Calculated properties

a single Mo adatom on Cu(111) with Ir in a quarter of its top layer by r2SCAN+rVV10 (remark: the adatom is metastable, as it's lower once it enters or rearranges the surface; the added element's arrangement is assumed) => adatom–surface-atom exchange energy -1.230 eV